DFT results

clean Si(001)-(2×1) with one subsurface As atom just below the reaction site, reaction BH3(g) → BH2* + H* (dissociative adsorption) at the two atoms of one dimer (bare Si and bare Si), 2.36 nm² cell
functional: rev-vdW-DF2//r2SCAN+rVV10
remark: not checked against measurements
adsorption energy before reaction (negative if bound): -1.75 eV
reaction energy (from the separated reactants to the product): -1.73 eV

tetragonal (P42/nmc) Hf0.5Zr0.5O2 with La on 12.5% of the cation sites and Ta on 12.5% of the cation sites, stress-free, one quasi-random Hf12Zr12La4Ta4O64 cell
functional: r2SCAN+rVV10
remark: the tetragonal cell is distorted, and is tetragonal only on average; the atoms moved further after the cell was relaxed, which leaves some stress
effective coordination number of Ta: 5.3
mean bond length of Ta: 1.968 Å
effective coordination number of O: 3.1
mean bond length of O: 2.133 Å

a-SiO2 functionalized with OH at 4.1 groups/nm², C atom (in C4H10AlO; bonded to 3 H and Al) of reacted AlMe2(OiPr) (split into C4H10AlO (on O) and CH3 (on Si)), coverage 0.69 per nm²
functional: HSE06 ΔSCF on r2SCAN+rVV10 geometries
remark: its lab check passed, but had no case like this; one small patch, and a learned potential made the glass; the surface is metastable, as it has a lower form; other products may be lower
core-level C 1s binding energy (from the vacuum level of the adsorbate-free surface, calibrated to one measured line): 289.69 eV

wurtzite BeO doped with 33.3% Zn on the cation sites, stress-free, one quasi-random Be32Zn16O48 cell
functional: r2SCAN
remark: not checked against measurements
electromechanical coupling kt²: 1.3 %

defect complex of an oxygen vacancy and an added nitrogen atom near the a-Al2O3/a-InGaZnO4 heterointerface, 0.4 Å into the amorphous Al2O3 from interface 2
functional: HSE06
remark: one site in one model
net spin moment (charge state +3): 2 μB
length of the N atom's shortest bond, to O (charge state +3): 1.228 Å
intrinsic atomic orbital (IAO) charge of the N atom (charge state +3): -0.12 e
largest Hirshfeld spin of one atom, on N (charge state +3): 0.98 μB

stack of MoSe2, MoSe2 and WSe2 (bottom to top) in AbA BcB CbC stacking, sites lettered from the bottom, anions in capitals, strained to a common lattice
functional: r2SCAN+rVV10
remark: not checked against measurements
electron transfer upward from layer 1 to layer 2: 1.42 ×10¹² cm⁻²
electron transfer upward from layer 2 to layer 3: -0.96 ×10¹² cm⁻²

clean Si(111)-2×2 with adatoms, band of the symmetric Si-H stretch of SiH3 bonded to Si (2 modes per cell) at the reacting site after the step Si2H6(g) → SiH3* + SiH3* (at an adatom and the nearest rest atom (bare Si and bare Si)), 1.5 nm² cell
functional: PBEsol
remark: the product may have lower forms
harmonic wavenumber (intensity-weighted mean): 2127 cm-1

CHNH2 adsorbed on N-terminated ε-TaN(10-11)
functional: RPBE//rev-vdW-DF2
remark: the same calculation in rev-vdW-DF2 missed its lab check
formation energy (against CH4(g), NH3(g) and H2(g)): 0.61 eV

wurtzite GaN (P63mc), Ga on N's site, charge +3, spin 1/2, about Cs symmetry, nucleus: Ga with 2 N at 2.13 Å and 3 Ga at 2.38 to 2.39 Å, part of the defect and with the most spin
functional: HSE06
remark: this charge is never the stable one; the sign means little, as η is near 1
quadrupole coupling eQVzz/h of ⁶⁹Ga: 33.0 MHz
field-gradient asymmetry η: 0.93

NiSi (Pnma), free-standing 0.84 nm thick (001) film, 12 atomic layers, both faces Si-terminated and cut 0.59 Å above the next Ni layer, with 5.9 Cl atoms/nm² adsorbed in an ordered layer on the top face, 300 K, current along [010]
functional: PBEsol on rescaled r2SCAN geometries
remark: not checked against measurements; for the clean film: a slightly lower magnetic state may exist
ratio to the clean film's ballistic conductance (along the same crystal direction): 0.879

4H-SiC (P63mc) with In on 6.25% of the C sites (3.0×10²¹ cm⁻³), periodic array of neutral dopants, site beside 4 Si (hexagonal), at the undoped r2SCAN lattice, site symmetry 3m, no spin-orbit coupling
functional: TASK on r2SCAN geometries
remark: not checked against measurements; another form is close in energy, and other methods may prefer it
calculated mean energy of the lowest majority-spin impurity band in the gap (above the valence band edge): 0.38 eV
calculated bottom of the lowest majority-spin impurity band in the gap (above the valence band edge): -0.07 eV
calculated top of the lowest majority-spin impurity band in the gap (above the valence band edge): 0.74 eV
filling of the lowest majority-spin impurity band in the gap: 100 %
share on In of the lowest majority-spin impurity band in the gap: 18 %
share on In's neighbors of the lowest majority-spin impurity band in the gap: 28 %

hydroxylated m-ZrO2(-111) with 4.5 × 10¹⁴ bridging OH/cm², reaction O-H* + HfCp(OMe)3 → O-Hf(C5H5)(OMe)2* + MeOH (HfCp(OMe)3 = (cyclopentadienyl)trimethoxohafnium), 1.33 nm² cell, gas at 10 Pa
functional: transition-state theory on ωB97M-V//r2SCAN+rVV10
remark: r2SCAN+rVV10 missed its lab check on sticking probabilities; a lower path may exist; includes a rearrangement of the surface; with estimated vibrations
log10 of the net rate per site in s⁻¹, ignoring competing reactions (150 °C): -2.0
log10 of the net rate per site in s⁻¹, ignoring competing reactions (250 °C): 0.6
log10 of the net rate per site in s⁻¹, ignoring competing reactions (350 °C): 2.3
log10 of the net rate per site in s⁻¹, ignoring competing reactions (450 °C): 3.5